DFT results

- a-InGaZnO4 (low density, 5.24 g/cc), O atom (bonded to 2 In and 2 Zn at 2.01 to 2.25 Å), melt-quench model no. 1, without defects: r2SCAN with semicore states (remark: such values missed their lab check; a learned potential made the glass) ¹⁷O quadrupolar coupling constant C_Q -3.21 MHz